Cu5Al4 [#139] (uniaxial [100] strain of -3%) was studied in r2SCAN, where its lattice parameter c equals 3.785 Å, its crystal density equals 6.163 g/cm³, its mean nearest-neighbour distance equals 2.502 Å, its smallest first-neighbour distance of copper equals 2.451 Å, its largest Cu–ligand distance in the first coordination shell equals 2.654 Å and its average transverse strain equals 1.020 %.

Within MS2, Zr3Pt2NiGe3 [P3m1] (remark: doubtful: it includes the strain energy of another functional's geometry) is found to have an E_f of -0.96 eV per atom.

Within PET-OMAD-S (machine-learned potential), Lu4Sb2BiAs [R3m] (R3m order with 20% unlike pairs) (remark: doubtful: it relaxed to a cell whose proportions differ from the given one's by over 8%) is found to have a total energy minus that of the R-3m configuration in which 40% of pairs are unlike of -1.020 meV/atom.

double perovskite MgLa2GeO6 was studied in GW (G0W0 from HSE06), where its computed energy gap equals 6.74 eV.

Within HSE06, Ni3C [#182] (ε_biax = +0.75% in the (10-10) plane) is found to have a computed energy gap of 0.00 eV.

Within LDA, Cu6Sn [#166] is found to have a D(E) averaged from about 0.2 eV below to about 0.2 eV above EF of 0.285 states/eV per atom.

Within rMS-RPBEl, Pt2Al3 [P-3m1] (+1.2% uniaxial strain along [0001]) is found to have an average volume per atom of 16.1 Å^3/atom.

LuSeH [#187] was studied in r2SCAN, where its average volume per atom equals 15.5 Å^3/atom.

FeCo2Pt5Ni2 [P2/m] was studied in EAM (force field), where its lowest zone-center optical phonon frequency (negative if imaginary) equals 43.76 cm⁻¹.

Within SevenNet-l3i5 (machine-learned potential), VNiSi [#189] (remark: not the ground state; without LO-TO splitting) is found to have an ω_max(Γ) of 444 cm⁻¹.

Within PBEsol, ordered Cd0.6Zn0.4Se [#119] is found to have an E_f of -0.59 eV per atom.

Within PBEsol, Cs3FeO4 [#139] is found to have an average volume per atom of 22.1 Å^3/atom.